Simulation summary

formula, space group, case, functional, mean density of states in a window of roughly ±0.4 eV centred on EF [states/eV per atom]
WMo2, C2/m, -, GGA-PBE, 0.576
HfTiN2, P3m1, "O substituting for N (site 4 of 6), 5.56% O", GGA-PBE, 0.366
NaPt3B, P6/mmm, -, r²SCAN+D3(BJ)-ATM, 0.270
C2As2Te, -, sheet, r2SCAN meta-GGA, 0.218